According to rVV10, MgV2Cl6 (C2/m) (remark: not the ground state) has a ΔE_f of -1.60 eV/atom.
According to LDA, Cd_Mg in MgScRh4 intermetallic (F-43m) (1 of 4 replaced) has an average DOS within approximately ±0.4 eV of the Fermi level of 0.923 states/eV per atom.
According to PBEsol, the (110) surface of iridium gallium germanide IrGaGe2 (Cmcm) (3.6 Å thin film) has a specific surface energy of 1.04 J m⁻².
According to r2SCAN+D3(BJ), AgO7S2Ta (Cmcm) (remark: doubtful) has an electron effective mass of 2.10 m_e.
According to LDA, zinc-blende GaN (F-43m) has a calculated widest gap in the density of states around E_F of 1.919 eV and a calculated highest occupied to lowest unoccupied eigenvalue gap of 1.919 eV. Measurements on it find a band gap of 3.3 eV (zincblende, 0 K).
At the PBEsol level, the PS3Tl (110) surface (Immm) (15.4 Å thin film) shows a calculated E_g (direct) of 1.628 eV.
At the r2SCAN level, the vanadium nickel silicide VNi2Si3 (R3m) shows an average DOS within approximately ±0.4 eV of the Fermi level of 0.501 states/eV per atom.
At the PBEsol+D3(BJ) level, the CFSr (010) surface (C2/m) (10.2 Å thin film) (remark: doubtful: it includes the strain energy of another functional's geometry) shows a specific surface energy of 0.84 J m⁻².
At the r2SCAN+SOC level, Au_Ta in hexagonal tantalum diboride (1 of 24 replaced) (remark: doubtful: it includes the strain energy of another functional's geometry) shows a ΔE_sub of 5.23 eV.
At the PBEsol level, Pb_Ga (site 2 of 2) in Al4BGa3N8 (Cm) (1 of 12 replaced) shows a total magnetic moment per cell of 0.993 μB and a largest on-site spin moment of 0.194 μB.
According to PBEsol, the (110) surface of WCo2Al intermetallic (P4/mmm) (5.7 Å thin film) has a work function φ of 4.79 eV.
At the LDA level, Ag7Al intermetallic (I4/mmm) shows an average DOS within approximately ±0.2 eV of the Fermi level of 0.266 states/eV per atom.
At the LDA level, the (100) surface of beryllium zinc selenide BeZnSe2 (Pmn2_1) (9.5 Å thin film) shows an ionization energy of 6.04 eV.
At the LDA level, the GaPSbSr2 (010) surface (P2_1/m) (8.8 Å thin film) (remark: doubtful: it includes the strain energy of another functional's geometry) shows a specific surface energy of 0.68 J m⁻².
According to r2SCAN, the (0001) surface of copper silicide Cu3Si2 (R-3m) (9.8 Å thin film) has an average nearest-neighbor distance ⟨d_NN⟩ of 2.467 Å, a film thickness (nucleus to nucleus) of 7.812 Å and a shortest nearest-neighbor distance of 2.449 Å.
At the SevenNet-l3i5+D3(BJ) (machine-learned potential) level, Va_In^{0} (4-fold site) in copper bismuth indium selenide CuBiIn4Se8 (R3m) (pure-element reservoirs, 28-atom supercell) shows an E_f of 2.08 eV.
At the vdW-DF3-opt1 level, the manganese metal (0001) surface (P6_3/mmc) (5.9 Å thin film) shows an average DOS within approximately ±0.2 eV of the Fermi level of 1.867 states/eV per atom.
At the r2SCAN level, the (110) surface of SrSbS2I (P21/m) (12.6 Å film) (remark: doubtful: the cells may differ in a second way, such as a distortion that only some of them made, so their differences needn't come from the stated change) shows a calculated E_gap of 2.22 eV.
According to r2SCAN, Li_W in bcc tungsten (1 of 32 replaced) has an average DOS within approximately ±0.4 eV of the Fermi level of 0.399 states/eV per atom.
According to SG4, AlAsN2Ti4 (P-6m2) has an average DOS within approximately ±0.4 eV of the Fermi level of 0.452 states/eV per atom.
According to SevenNet-l3i5 (machine-learned potential), the sodium lithium oxide NaLi3O4 (C2/m) has a compression modulus of 47 GPa.
According to r2SCAN+rVV10, Sn substituting for As (site 1 of 5) in In7AlAs5Sb3 (Pm) (1 in 10) has a ΔE_sub of 1.31 eV.
According to PBEsol, the (010) surface of yttrium nickel germanide Y2NiGe6 (Amm2) (5.9 Å thin film) has an average DOS within approximately ±0.2 eV of the Fermi level of 0.548 states/eV per atom.
According to r2SCAN+D3(BJ), a 2D sheet of copper hafnium selenide Cu2HfSe3 (P2_1/m) (1 ML) has a calculated E_gap of 0.60 eV.
According to PET-OMAD-S (machine-learned potential), the lead telluride PbTe3 (P4/nmm) has a lowest optical-branch frequency at the BZ center (negative for an imaginary mode) of 10.15 cm-1.
According to HSE06, Va_Al^{0} (site 1 of 2) in Al2As4Ga3Sb (Cm) (30-atom simulation cell) (remark: doubtful: the moment doesn't fit the electron count, so bands are partly filled on this k-mesh) has a calculated widest gap in the density of states around E_F of 1.022 eV, a calculated highest occupied to lowest unoccupied eigenvalue gap of 0.000 eV, a total magnetic moment per cell of 1.25 μB and a largest on-site spin moment of 0.294 μB.
At the PBEsol level, the (001) surface of rubidium beryllium fluoride RbBeF3 (P2_12_12_1) (6.3 Å thin film) shows a specific surface energy of 0.14 J m⁻².
According to r2SCAN, the (001) surface of Sc6FeZn5 intermetallic (Immm) (20.6 Å thin film) has an average nearest-neighbor distance ⟨d_NN⟩ of 2.774 Å, a film thickness (nucleus to nucleus) of 18.36 Å and a shortest nearest-neighbor distance of 2.636 Å.
At the PET-OMat-S (machine-learned potential) level, Rh_Ge^{0} in strontium ruthenium rhodium germanide Sr2RuRhGe2 (P-4m2) (pure-element reservoirs, 24-atom supercell) (remark: doubtful: it relaxed to a cell whose proportions differ from the given one's by over 8%) shows an E_f of 2.54 eV.
According to PBEsol, Au substituting for Ni in Heusler LiNi2Ge (Fm-3m) (1 in 16) has a ΔE_sub of 0.69 eV.
At the r2SCAN+D3(BJ) level, a neutral Al-on-Rh antisite in MgIrRhAl (F-43m) (32-atom cell, from the pure elements) (remark: doubtful) shows an E_f of 0.89 eV.
According to PBEsol, Sr2Au2Bi intermetallic (Cmmm) has a lowest optical-branch frequency at the BZ center (negative for an imaginary mode) of 47.86 cm-1.